| formula | space group | theory | remark | mixing energy relative to ZrSSe and TiSSe in the P63mc structure [meV per atom] |
|---|---|---|---|---|
| S2 Se2 Ti1 Zr1 | Cm | r²SCAN+D3(BJ) | doubtful: the cell and its end members may not have kept one structure | 22.04 |